DFT results

SrAl₂TiO₆ (space group C2/c)
functional: MACE-MPA-0 (machine-learned potential)
wavenumber of the lowest-lying optical phonon at the Brillouin zone centre (negative if imaginary): -34.74 1/cm

Ba₈ZnGa₂ (space group C2/m)
functional: PET-MAD-S 1.6 (machine-learned potential)
wavenumber of the lowest-lying optical phonon at the Brillouin zone centre (negative if imaginary): 26.78 1/cm

FePdAl₂ (space group P4/mmm)
functional: PBEsol
wavenumber of the lowest-lying optical phonon at the Brillouin zone centre (negative if imaginary): 148.0 1/cm

HfTaNb (space group P3m1)
functional: PET-OMAD-S (machine-learned potential)
wavenumber of the lowest-lying optical phonon at the Brillouin zone centre (negative if imaginary): 83.94 1/cm